Formula & Symmetry & System & Functional & Remark & Result \\
\hline
MgCN2 & I-42d & - & mBJ & doubtful & hole effective mass (harmonic mean over directions) 4.553 m₀ \\
Y2MgSe3 & No. 139 & (001)-oriented surface, thickness t = 8.6 Å & LDA & doubtful: it includes the strain energy of another functional's geometry & E_surf 0.99 J m-2 \\